Within HISS, the (100) surface of TaFePt2 [I4/mmm] (5.7 Å film) (remark: doubtful) is found to have an E_vac − EF of 5.03 eV. Within DFT (r2SCAN), a neutral oxygen vacancy (VO) in scandium tin oxide (Sc3SnO) [Pm-3m] (35 atoms per supercell) is found to have a N(E) within ~0.4 eV of EF of 0.897 states/eV per atom. Within DFT-LDA, zinc-blende GeC [F-43m] is found to have a Voigt–Reuss–Hill shear modulus of 150.8 GPa, an isotropic Young's modulus in the Voigt–Reuss–Hill (VRH) scheme of 360.1 GPa, a ΔH_mix from the Fd-3m end members C and Ge of 419.4 meV per atom, a ν (Hill average) of 0.194, an isotropic aggregate VP of 8.203 km s⁻¹ and an isotropic aggregate VS of 5.055 km s⁻¹. silver copper gallium selenide (AgCuGa2Se4) [Amm2] was studied in PBEsol+D3(BJ), where its calculated band-gap energy equals 0.00 eV. Within DFT (PBEsol), the (100) facet of HfTaAu intermetallic [P4/nmm] (6.9 Å thick film) is found to have a specific surface energy of 2.41 J/m². The (001) surface of Sc2IrO6 [P42/mnm] (9.3 Å film) was studied in DFT (r2SCAN), where its specific surface energy equals 1.60 J/m². Within hybrid DFT (HSE06), neutral gallium on the aluminum site (GaAl) (site 3 of 3) in indium gallium aluminum arsenide (In2Ga2Al3As7) [Cm] (56 atoms per supercell) is found to have a calculated largest gap near EF of 1.122 eV and a calculated electronic gap between occupied and empty levels of 1.122 eV. Within DFT (PBEsol), selenium-site phosphorus (PSe) in indium selenide (In3Se2) [R-3m] (1 out of 14) is found to have a N(E) within ~0.4 eV of EF of 0.320 states/eV per atom.